HSE06, on the structure from r2SCAN run on CuV2O6 [P-1, No. 2] finished: ε∞ (HSE06) = 4.49
HSE06, on the structure from r2SCANh run on LuCuS2 [P3m1] finished: ε∞ (HSE06) = 6.64
HSE06, on the structure from r2SCAN run on SiO2 [P212121, No. 19] finished: ε∞ (HSE06) = 2.11 [expt.: SiO2 (amorphous): electronic permittivity 2.098 (extrapolated from visible refractive index, refractive index dispersion)]
HSE06, on the structure from r2SCAN+rVV10 run on α-GeSe [Pnma, No. 62] finished: ε∞ (HSE06) = 12.27
HSE06, on the structure from r2SCAN+rVV10 run on chalcopyrite MgSnAs2 finished: ε∞ (HSE06) = 9.23
HSE06, on the structure from r2SCAN run on CdAlSbTe [R3m] finished: ε∞ (HSE06) = 8.69
HSE06, on the structure from r2SCAN+rVV10 run on NaCdSbS3 [C2/c] finished: ε∞ (HSE06) = 6.64
HSE06, on the structure from r2SCAN+D4 run on HgAs2 [P-3m1] finished: ε∞ (HSE06) = 12.22
HSE06, on the structure from r2SCAN+rVV10 run on GeTe [Pnma, No. 62] finished: ε∞ (HSE06) = 16.85 [expt.: GeTe (R3m): electronic permittivity 35 (2e+20 carriers per cm³, p-type)]
HSE06, on the structure from r2SCAN+U run on CdNi2TeO6 [R3, No. 146] finished: ε∞ (HSE06) = 4.22
HSE06, on the structure from r2SCAN+rVV10 run on SbS2 [C2/m, No. 12] finished: ε∞ (HSE06) = 10.01
HSE06, on the structure from r2SCANh run on wollastonite-type CaGeO3 finished: ε∞ (HSE06) = 2.82
HSE06, on the structure from r2SCAN+rVV10 run on YSb3S6 [P21/m, No. 11] finished: ε∞ (HSE06) = 10.59
HSE06, on the structure from r2SCAN+U run on DyCrTeO6 [P-31c, No. 163] finished: ε∞ (HSE06) = 3.81
HSE06, on the structure from r2SCAN+rVV10 run on CuAlSeS [I212121] finished: ε∞ (HSE06) = 5.93
HSE06, on the structure from r2SCAN+U run on SrNi4O8 [R-3m, No. 166] finished: ε∞ (HSE06) = 5.83
HSE06, on the structure from r2SCANh run on Ba3Hf2O7 [I4/mmm] finished: ε∞ (HSE06) = 3.96
HSE06, on the structure from r2SCANh run on NaMg3(HAsO4)2(AsO4) [C2/c, No. 15] finished: ε∞ (HSE06) = 2.74
HSE06, on the structure from r2SCAN run on K2PaF7 [C2/c, No. 15] finished: ε∞ (HSE06) = 2.27
HSE06, on the structure from r2SCAN run on Ba3In2O6 [I4/mmm, No. 139] finished: ε∞ (HSE06) = 3.94
HSE06, on the structure from r2SCAN+rVV10 run on BaPdS2 [Cmcm] finished: ε∞ (HSE06) = 6.24
HSE06, on the structure from r2SCAN+rVV10 run on HgTeI [C2/m, No. 12] finished: ε∞ (HSE06) = 7.79
HSE06, on the structure from r2SCANh run on LaPaTe4 [R-3m, No. 166] finished: ε∞ (HSE06) = 11.50
HSE06, on the structure from r2SCAN+U run on Ba3Fe2WO9 [P63mc, No. 186] finished: ε∞ (HSE06) = 4.70
HSE06, on the structure from r2SCANh run on BaYCuS3 [Cmcm, No. 63] finished: ε∞ (HSE06) = 5.62
HSE06, on the structure from r2SCAN+U run on Cu2NiTeO6 [I212121, No. 24] finished: ε∞ (HSE06) = 4.33
HSE06, on the structure from r2SCAN run on wolframite-type ScTaO4 [P2/c, No. 13] finished: ε∞ (HSE06) = 4.32
HSE06, on the structure from r2SCAN+rVV10 run on CdGaAsS [Pmn21] finished: ε∞ (HSE06) = 7.54
HSE06, on the structure from r2SCAN+rVV10 run on HgCdPCl [Pna21, No. 33] finished: ε∞ (HSE06) = 4.77
HSE06, on the structure from HSEsol run on CuAu-ordered In0.5Ga0.5Sb [P-4m2, No. 115] finished: ε∞ (HSE06) = 13.71 [expt.: In0.5Ga0.5Sb (alloy, F-43m): electronic permittivity 14.9 (polycrystal, 300 K, infrared reflectivity)]
HSE06, on the structure from r2SCAN run on monoclinic HfMo2O8 [C2/c, No. 15] finished: ε∞ (HSE06) = 4.19
HSE06, on the structure from r2SCANh run on Sc3Ga5O12 [Ia-3d, No. 230] finished: ε∞ (HSE06) = 3.89